DFT (PBEsol) run on ordered Zr0.2Ti0.8N (#12), under uniaxial strain of -3% in the [010] direction, other dimensions fixed finished: average DOS within approximately ±0.2 eV of the Fermi level = 0.382 states/eV per atom, E_strained − E_unstrained = 15.31 meV atom⁻¹, uniaxial stress (+ tensile, − compressive) = -17.28 GPa
r2SCAN+rVV10 run on MoTi3Si3Ge (#25), +2.4% biaxial strain parallel to (100) finished: average DOS within approximately ±0.2 eV of the Fermi level = 0.538 states/eV per atom, average in-plane normal stress (+ tensile, − compressive) = 4.556 GPa
DFT (PBEsol) run on Ge2Sb2SeTe4 (#8) finished: cell volume per atom = 29.2 Å³ per atom
DFT (PBE) run on ordered MnS0.5Te0.5 (#187) (remark: doubtful) finished: average DOS within approximately ±0.2 eV of the Fermi level = 0.139 states/eV per atom
PET-OMat-S (machine-learned potential) run on ordered FeSn0.25Si0.75 (#146) finished: formation energy = -0.20 eV atom⁻¹
DFT (PBEsol) run on MgGeZn2O4 (#46) finished: theoretical lowest direct band-gap energy E_dir = 1.170 eV
DFT (PBE) run on ordered PbS0.5Te0.5 (#6) finished: directionally averaged hole effective mass (harmonic mean) = 0.174 m₀
PET-OMat-S (machine-learned potential) run on AlMnLa2O6 (#148) (remark: without LO-TO splitting) finished: highest Γ-point phonon frequency = 680 1/cm